First-principles data

At the r2SCAN+rVV10 level, P3_221 SiO2(10-10) covered by P6_3/mmc Nb2GaC(0001) shows an interface dipole of 0.84 eV.
According to r2SCAN+rVV10, Pm-3m NdZn(100) on Fd-3m MgAl2O4(100) has an interface dipole of -1.02 eV.
According to r2SCAN+rVV10, R3m Sb2TeSe2(0001) covered by Fd-3m YPt2(111) has an interface dipole of -0.84 eV.
At the r2SCAN+rVV10 level, a bilayer with WSi2N4 on top of BiTeCl (remark: unreliable, as it has next to no gap) shows an interface dipole of -0.066 eV.
According to r2SCAN+rVV10, P63mc InN(0001)A on P3121 BiPO4(0001) has an interface dipole of -1.17 eV.
At the r2SCAN+rVV10 level, Pm-3m ScPd3(110) on Fd-3m MgAl2O4(110) shows an interface dipole of 0.51 eV.
At the r2SCAN+rVV10 level, Pnma LaYO3(001) covered by Fm-3m Cu(110) shows an interface dipole of 1.91 eV.
At the r2SCAN+rVV10 level, P2_13 RuSi(100) covered by P6_3/mmc AuSn(10-11) shows an interface dipole of -0.38 eV.
At the r2SCAN+rVV10 level, R-3m GeSb2Te4(0001) covered by I-42m Zr3GeO8(001) shows an interface dipole of 0.25 eV.
At the r2SCAN+rVV10 level, R-3 ZnGeO3(0001) covered by R-3m Ge4As2Te7(0001) shows an interface dipole of -0.79 eV.
At the r2SCAN+rVV10 level, R-3m Ge4As2Te7(0001) on P21/c NdPO4(001) shows an interface dipole of -0.34 eV.
At the r2SCAN+rVV10 level, Fd-3m Gd2Sn2O7(110) on R-3c InF3(10-14) shows an interface dipole of -0.67 eV.
At the r2SCAN+rVV10 level, Fd-3m Si(111) covered by P6_3/mmc Zr2InN(0001) shows an interface dipole of 0.20 eV.
According to r2SCAN+rVV10, I4_1/amd TiO2(101) covered by P2_12_12 Pd7Se4(010) has an interface dipole of -0.06 eV.
At the r2SCAN+rVV10 level, R3m Sb2TeSe2(0001) covered by I-42m Cu2HgSiTe4(110) shows an interface dipole of 0.57 eV.
At the r2SCAN+rVV10 level, R3m Sb2TeSe2(0001) covered by Cmc2_1 ZrGeTe4(010) shows an interface dipole of 0.08 eV.